{"formula": "alpha-gallium oxide", "case": "(0001) surface plane, t_film = 6.7 Å", "xc": "HSE06@PBE", "calculated bandgap [eV]": 4.9, "lab value": "bulk Ga2O3 (α, corundum, R-3c): band gap = 5.1 eV"}
{"formula": "F₈SnTi", "sg": "Cmmm", "xc": "MS2", "remark": "doubtful: it includes the strain energy of another functional's geometry", "E_form [eV/atom]": -2.8}
{"formula": "cubic diamond (carbon)", "case": "(111) surface plane, H-terminated 18.6 Å slab", "xc": "MS2", "ionization energy [eV]": 3.7}
{"formula": "Ge₂Ru₂Th", "sg": "I4/mmm", "xc": "MACE-MPA-0 (machine-learned potential)", "atomic volume [Å3/atom]": 18}
{"formula": "ordered AlSb₀.₂₅As₀.₇₅", "sg": "P-43m", "xc": "PBEsol", "bulk modulus B [GPa]": 67}
{"formula": "beta-TaNO", "sg": "P21/c", "xc": "rSCAN", "calculated bandgap [eV]": 2.3, "lab value": "band gap = 2.29 eV"}
{"formula": "Ti2Cu", "sg": "I4/mmm", "case": "(001) surface, 21.2 Å film", "xc": "MACE-MPA-0 (machine-learned potential)", "surface formation energy [J/m^2]": 2.2}
{"formula": "GaNi₂Sb", "sg": "Pmn2₁", "case": "(100) surface plane, t_film = 5.5 Å", "xc": "PBEsol", "workfunction [eV]": 4.7}
{"formula": "AgGaO2", "sg": "P3m1", "case": "(11-20) surface, 9.3 Å film", "xc": "PBE", "remark": "doubtful: it includes the strain energy of another functional's geometry", "surface formation energy [J/m^2]": -0.6}
{"formula": "Li₂O₆PTa", "sg": "R3", "case": "substitutional tungsten impurity at the phosphorus site, substituted fraction x = 1/4", "xc": "PBEsol", "remark": "doubtful", "total magnetic moment per cell [Bohr magnetons]": 0.332, "largest single-site spin moment (m_max) [Bohr magnetons]": 0.177}
{"formula": "cadmium selenide (CdSe)", "case": "(10-10)-oriented slab, approximately 15 Å thick", "xc": "HSE06", "calculated bandgap [eV]": 2.0}
{"formula": "cubic strontium fluoride", "case": "neutral vacancy on the strontium sublattice, 24-atom supercell", "xc": "PBEsol", "total magnetic moment per cell [Bohr magnetons]": 2, "largest single-site spin moment (m_max) [Bohr magnetons]": 0.172}
{"formula": "O₂PbSn", "sg": "P4mm", "xc": "HSE03", "calculated bandgap [eV]": 1.0}
{"formula": "As₅In₇P₂", "sg": "R3m", "case": "neutral vacancy on the arsenic sublattice (site 2 of 5), 42-atom supercell", "xc": "r²SCAN", "largest single-site spin moment (m_max) [Bohr magnetons]": 0.067}
{"formula": "ordered SrZr₀.₅Ti₀.₅O₃", "sg": "I4/m", "xc": "B3LYP", "calculated bandgap [eV]": 4.5}
{"formula": "niobium phosphide (NbP)", "sg": "P-6m2", "case": "(11-20) surface plane, t_film = 10.0 Å", "xc": "PET-MAD-S 1.6 (machine-learned potential)", "surface formation energy [J/m^2]": 2.5}
{"formula": "AsMgO₆V", "sg": "Cm", "xc": "SCAN", "remark": "doubtful", "hole eff. mass (directional harmonic avg.) [m_e]": 5.609}
{"formula": "ordered Ga₀.₅Al₀.₅P", "sg": "R3m", "case": "substitutional zinc impurity at the aluminum site, substituted fraction x = 1/7", "xc": "MACE-MPA-0 (machine-learned potential)", "ΔE_sub [eV]": 0.5}
{"formula": "Al₅GaN₆", "sg": "P31m", "xc": "PET-OMat-S (machine-learned potential)", "E_form [eV/atom]": -1.3}
{"formula": "ordered Ga₀.₇₅Al₀.₂₅As", "sg": "P3m1", "case": "(11-20) surface plane, t_film = 10.0 Å", "xc": "TPSS", "calculated direct band gap [eV]": 1.547, "lab value": "Ga0.75Al0.25As (alloy, F-43m): band gap = 1.81 eV (film, 300 K, direct, reflectivity)"}
{"formula": "BrMoS", "sg": "F-43m", "xc": "HSE06@PBE", "calculated largest energy gap near the Fermi level [eV]": 1.710, "calculated ε(lowest unoccupied) − ε(highest occupied) [eV]": 1.710}
{"formula": "ordered Hf₀.₇₅Zr₀.₂₅O₂", "sg": "P1", "case": "neutral vacancy on the hafnium sublattice (site 1 of 3), 24-atom supercell", "xc": "PBE", "total magnetic moment per cell [Bohr magnetons]": 4, "largest single-site spin moment (m_max) [Bohr magnetons]": 0.624}
{"formula": "Ni₃Pt₂", "sg": "C2/m", "case": "(100) surface plane, t_film = 7.5 Å", "xc": "PBEsol", "density of electronic states g(E) within roughly 0.2 eV on either side of the Fermi level [states/eV per atom]": 1.719, "spin polarization P close to the Fermi level [%]": -72.86, "largest single-site spin moment (m_max) [Bohr magnetons]": 0.856}
{"formula": "O₈Si₂TaY", "sg": "I-4", "xc": "vdW-DF-C09", "remark": "doubtful", "m_e* [m_e]": 4.02}